Computed values

With DFT (r2SCAN), we obtain for NpO12Rb2Ru3 (P2) a ΔEf of -1.7 eV per atom. Calculations on Ni2P4Sr (Fddd) with DFT (r2SCAN) yield a strontium electric field gradient (Vzz) of 3.35 ×10²¹ V/m², an asymmetry parameter of the electric field gradient at Sr of 0.57, an unsigned quadrupole coupling constant (QCC) of Sr of 24.7 MHz, a highest NQR transition frequency for Sr of 4.01 MHz, a nickel electric field gradient (Vzz) of -1.83 ×10²¹ V/m² and an asymmetry parameter of the electric field gradient at Ni of 0.39. With DFT (r2SCAN), we obtain for BaScPt2Ga2 (P-3m1) a Ga 4s electron count per atom (filled states) of 1.4, a Ga 4s-band center vs. EF (occupied states) of -6.47 eV, a Ga 4p electron count per atom (filled states) of 2.5 and a Ga 4p-band center vs. EF (occupied states) of -2.75 eV. Calculations on VOF3 (Pm) with r2SCAN+rVV10 yield a dNN(V–O) of 1.56 Å and a dNN(V–F) of 1.74 Å. With DFT (r2SCAN), we obtain for NiTi12Zn3 (P4/mmm) an average QTAIM atomic volume of Ti of 13.9 Å³, an average QTAIM atomic volume of Ni of 21.5 Å³ and an average QTAIM atomic volume of Zn of 21.6 Å³. Calculations on CrZn6 (Fm-3m) with DFT (r2SCAN) yield a DOS at the Fermi level of 0.34 per eV per atom. Calculations on ClSeY (Pmmn) with r2SCAN+rVV10 yield a density-of-states mass md* for holes of 1.5 mₑ, a VB effective density of states at 300 K of 4.6e+19 per cm³ and an E(VB) − E(VB−1) of 0.13 eV. Calculations on Cl4I2NpRb2 (I4/mmm) with r2SCAN+U yield a barycentre of the filled part of the I 5p band referenced to the valence band edge Ev of -0.62 eV, a Cl 3p electron count per atom (filled states) of 5.4 and a barycentre of the filled part of the Cl 3p band referenced to the valence band edge Ev of -1.86 eV. With r2SCAN+U, we obtain for Mn3O24P6W (R3) an average Mn Bader charge of 2.18 e, an average W Bader charge of 3.35 e, an average P Bader charge of 3.90 e and an average O Bader charge of -1.39 e. With r2SCAN+U, we obtain for MgNb4O12V (P1) an average volume per atom of 12 Å³ per atom. Calculations on NiSiY2 (Amm2) with DFT (r2SCAN) yield a ratio of absorption cross-section to particle volume for a small sphere suspended in water at wavelengths of 400 to 700 nm of 22 μm²/μm³ and a ratio of absorption cross-section to particle volume for a small sphere suspended in water at wavelengths of 700 to 1350 nm of 6.0 μm²/μm³. With r2SCAN+rVV10, we obtain for KHgI3·H2O (Pna21) a bulk modulus of 13 GPa. Calculations on AlCa2Li (Fm-3m) with DFT (r2SCAN) yield a ratio of absorption cross-section to particle volume for a small sphere suspended in water at wavelengths of 400 to 700 nm of 25 μm²/μm³ and a ratio of absorption cross-section to particle volume for a small sphere suspended in water at wavelengths of 700 to 1350 nm of 11 μm²/μm³. With DFT (r2SCAN), we obtain for Ca2SnSr (Cmcm) a dNN(Ca–Sn) of 3.26 Å and a dNN(Sr–Sn) of 3.61 Å. Calculations on ZrCrPt14 (P4/mmm) with DFT (r2SCAN) yield a DOS at the Fermi level of 1.14 per eV per atom. Calculations on Mo2IrPt (Pmmm) with DFT (r2SCAN) yield a Fermi-level density of states g(EF) in the presence of SOC of 0.68 per eV per atom. Calculations on C13H10NO2P (C2) with hybrid DFT (HSE06) yield a computed minimum vertical gap between the valence and conduction bands of 4.38 eV and a computed E_gap with SO coupling of 4.37 eV. Calculations on BiO14Ru4Yb3 (R-3m) with DFT (r2SCAN) yield an Yb 5d electron count per atom (filled states) of 1.0, an Yb 5d-band center vs. EF (occupied states) of -4.90 eV, an Yb 4f electron count per atom (filled states) of 13.3, an Yb 4f-band center vs. EF (occupied states) of -1.82 eV, a Bi 6s electron count per atom (filled states) of 1.7 and a Bi 6s-band center vs. EF (occupied states) of -9.00 eV. With DFT (r2SCAN), we obtain for Rh4ZnZr3 (R-3m) a DOS at the Fermi level of 0.80 per eV per atom. With DFT (r2SCAN), we obtain for Al3BaGa (I4mm) a barium 5d density of states at the Fermi energy per eV per barium atom of 0.24, a gallium 4s density of states at the Fermi energy per eV per gallium atom of 0.025, a gallium 4p density of states at the Fermi energy per eV per gallium atom of 0.19 and an aluminum 3p density of states at the Fermi energy per eV per aluminum atom of 0.17. Calculations on TlBr2Cl (Pnna) with r2SCAN+rVV10 yield a Tl 6s electron count per atom (filled states) of 1.1, a barycentre of the filled part of the Tl 6s band referenced to the valence band edge Ev of -5.61 eV, a Tl 6p electron count per atom (filled states) of 1.4, a Br 4p electron count per atom (filled states) of 5.2, a barycentre of the filled part of the Br 4p band referenced to the valence band edge Ev of -1.27 eV and a Cl 3p electron count per atom (filled states) of 5.4. With r2SCAN+rVV10, we obtain for Ni2AsS2 (P63/mmc) an unsigned quadrupole coupling constant (QCC) of As of 86.7 MHz, a highest NQR transition frequency for As of 43.3 MHz, a sulfur electric field gradient (Vzz) of -0.14 ×10²¹ V/m², an asymmetry parameter of the electric field gradient at S of 0.00, an unsigned quadrupole coupling constant (QCC) of S of 0.228 MHz and a highest NQR transition frequency for S of 0.114 MHz. Calculations on Ca2Ge4MnPt3 (P-4m2) with DFT (r2SCAN) yield an average QTAIM atomic volume of Ca of 13.7 Å³, an average QTAIM atomic volume of Mn of 13.9 Å³, an average QTAIM atomic volume of Pt of 25.2 Å³ and an average QTAIM atomic volume of Ge of 17.8 Å³. With r2SCAN+rVV10, we obtain for alpha-S (Fddd) a mh* (∥ a) of 0.86 mₑ, a mh* along c of 1.6 mₑ and a hole effective mass along the b axis of 4.0 mₑ. With r2SCAN+rVV10, we obtain for Sr3La2YTe6 (C2/m) a strontium 4d density of states at the Fermi energy per eV per strontium atom of 0.33, a lanthanum 5d density of states at the Fermi energy per eV per lanthanum atom of 1.20, a lanthanum 4f density of states at the Fermi energy per eV per lanthanum atom of 0.16, an yttrium 4d density of states at the Fermi energy per eV per yttrium atom of 0.98, a tellurium 5s density of states at the Fermi energy per eV per tellurium atom of 0.003 and a tellurium 5p density of states at the Fermi energy per eV per tellurium atom of 0.063. With DFT (r2SCAN), we obtain for AuCa6RhSr2 (Fm-3m) a gold electric field gradient (Vzz) of 0.00 ×10²¹ V/m². With DFT (r2SCAN), we obtain for Ir2SiZr (Cmcm) a bulk modulus of 247 GPa. With hybrid DFT (HSE06), we obtain for AgCl6ThTl (P-31c) a computed energy band gap of 4.8 eV. With DFT (r2SCAN), we obtain for CaCu2Ga2La (P-3m1) an intraband plasma frequency of 4.60 eV, a square root of the mean-square Fermi velocity of 4.66 ×10⁵ m/s, a figure of merit ρ0λ of 12.0 ×10⁻¹⁶ Ω m², a lowest plasma frequency ωp of 3.51 eV, a plasma frequency along the direction where it is highest of 5.06 eV and a figure of merit ρλ along the optimal transport axis of 10.3 ×10⁻¹⁶ Ω m². Calculations on Po3Tl2 (C2/c) with r2SCAN+rVV10 yield a thallium electric field gradient (Vzz) of 6.66 ×10²¹ V/m² and an asymmetry parameter of the electric field gradient at Tl of 0.88. Calculations on langbeinite-type Mn2O12Rb2S3 with r2SCAN+U yield an E(VB) − E(VB−1) in the spin channel of the valence-band maximum of 0.00 eV. With r2SCAN+U, we obtain for NaGdCoWO6 (P21) an unsigned quadrupole coupling constant (QCC) of Gd of 348 MHz, a highest NQR transition frequency for Gd of 176 MHz, a cobalt electric field gradient (Vzz) of 9.89 ×10²¹ V/m², an asymmetry parameter of the electric field gradient at Co of 0.19, an unsigned quadrupole coupling constant (QCC) of Co of 100 MHz and a highest NQR transition frequency for Co of 21.4 MHz.